Calculated properties

1. second transition state in the aqueous cleavage of the Si-O bond of Si(OH)F2-OSi(OH)3 (a cluster model of SiO2) by two HF, 3 further explicit waters, etchant at 1 mol/L, its parts already together, associative path; at this point: 3 H transfers: ωB97M-V/SMD//B3LYP-D4 Si-O Wiberg bond order (bond to the leaving group) 0.66, intrinsic atomic orbital charge on the central Si 2.03 e, intrinsic atomic orbital charge on the leaving O -1.02 e
2. earliest intermediate in the hydrolysis under H3O⁺ acid of the Si-O bond joining Si(OSiH3)(OH)2 to OSiH3 (a SiO2 cluster model) in water, 4 further explicit waters, etchant at 1 mol/L, associative path; at this point: adduct: ωB97M-V/SMD//B3LYP-D4 Si-O Wiberg bond order (bond to the leaving group) 0.60, intrinsic atomic orbital charge on the central Si 1.89 e, intrinsic atomic orbital charge on the leaving O -1.01 e
3. the first transition state in the aqueous cleavage of the Si-O bond of Si(CH2Cl)(CH3)2-OSiH3 (a cluster model of a silylated oxide or low-k film) by water, 3 further explicit waters, in pure water, associative path; at this point: Si-O forms: ωB97M-V/SMD//B3LYP-D4 Si-O Wiberg bond order (bond to the leaving group) 0.55, intrinsic atomic orbital charge on the central Si 1.54 e, intrinsic atomic orbital charge on the leaving O -1.00 e, Si-O Wiberg bond order (forming bond) 0.40
4. fourth transition state in the aqueous cleavage of the Si-O bond of SiF3-OSiH3 (a cluster model of SiO2) by water (helped by acetic acid), 3 further explicit waters, etchant at 1 mol/L, associative path; at this point: Si-O breaks: ωB97M-V/SMD//B3LYP-D4 Si-O Wiberg bond order (bond to the leaving group) 0.04, intrinsic atomic orbital charge on the central Si 2.02 e, intrinsic atomic orbital charge on the leaving O -0.91 e
5. the fifth intermediate in the aqueous cleavage of the Si-O bond of Si(OSiH3)F2-OSiH3 (a cluster model of SiO2) by acid hydrolysis with H3O⁺, 1 further explicit water, etchant at 1 mol/L, associative path; at this point: adduct: ωB97M-V/SMD//B3LYP-D4 Si-O Wiberg bond order (bond to the leaving group) 0.35, intrinsic atomic orbital charge on the central Si 2.01 e, intrinsic atomic orbital charge on the leaving O -0.81 e
6. the first intermediate in the aqueous cleavage of the Si-O bond of Si(OSiH3)F2-OSiH3 (a cluster model of SiO2) by HF2⁻, no further explicit waters, etchant at 1 mol/L, associative path; at this point: adduct: ωB97M-V/SMD//B3LYP-D4 Si-O Wiberg bond order (bond to the leaving group) 0.70, intrinsic atomic orbital charge on the central Si 2.00 e, intrinsic atomic orbital charge on the leaving O -1.02 e
7. first transition state in the aqueous cleavage of the Si-O bond of Si(OH)2-O in the ring Si(OH)2O(SiH2O)3 (a cluster model of SiO2) by H2PO4⁻, 3 further explicit waters, etchant at 1 mol/L, associative path; at this point: Si-O forms: ωB97M-V/SMD//B3LYP-D4 Si-O Wiberg bond order (bond to the leaving group) 0.69, intrinsic atomic orbital charge on the central Si 1.90 e, intrinsic atomic orbital charge on the leaving O -1.00 e, Si-O Wiberg bond order (forming bond) 0.22
8. second intermediate in the aqueous cleavage of the Si-O bond of Si(OSiH3)(OH)2-OH (a cluster model of SiO2) by HF with H3PO4, 3 further explicit waters, etchant at 1 mol/L, its parts already together, associative path; at this point: adduct: ωB97M-V/SMD//B3LYP-D4 Si-O Wiberg bond order (bond to the leaving group) 0.40, intrinsic atomic orbital charge on the central Si 1.93 e, intrinsic atomic orbital charge on the leaving O -0.69 e, Si-F Wiberg bond order (new bond) 0.49
9. third intermediate in the aqueous cleavage of the Si-O bond of Si(OH)F2-OSi(OH)3 (a cluster model of SiO2) by F⁻ with NH4⁺, 3 further explicit waters, etchant at 1 mol/L, its parts already together, associative path; at this point: adduct: ωB97M-V/SMD//B3LYP-D4 Si-O Wiberg bond order (bond to the leaving group) 0.32, intrinsic atomic orbital charge on the central Si 1.94 e, intrinsic atomic orbital charge on the leaving O -0.86 e
10. the first intermediate in the aqueous cleavage of the Si-O bond of Si(OH)F2-OSiH3 (a cluster model of SiO2) by water, 2 further explicit waters, in pure water, associative path; at this point: adduct: ωB97M-V/SMD//B3LYP-D4 Si-O Wiberg bond order (bond to the leaving group) 0.69, intrinsic atomic orbital charge on the central Si 1.96 e, intrinsic atomic orbital charge on the leaving O -1.02 e
11. third transition state in the aqueous cleavage of the Si-O bond of Si(OH)3-OAs(OH)2 (a cluster model of arsenic-doped oxide) by HF2⁻ with NH4⁺, 3 further explicit waters, etchant at 1 mol/L, its parts already together, associative path; at this point: Si-O breaks: ωB97M-V/SMD//B3LYP-D4 Si-O Wiberg bond order (bond to the leaving group) 0.23, intrinsic atomic orbital charge on the central Si 1.94 e, intrinsic atomic orbital charge on the leaving O -0.79 e
12. third transition state in the aqueous cleavage of the Si-O bond of SiF3-OZr(OH)3 (a cluster model of a silicate of Zr) by HF with H3O⁺, 3 further explicit waters, etchant at 1 mol/L, its parts already together, associative path; at this point: Si-O forms: ωB97M-V/SMD//B3LYP-D4 Si-O Wiberg bond order (bond to the leaving group) 0.59, intrinsic atomic orbital charge on the central Si 2.06 e, intrinsic atomic orbital charge on the leaving O -0.83 e, Si-O Wiberg bond order (forming bond) 0.05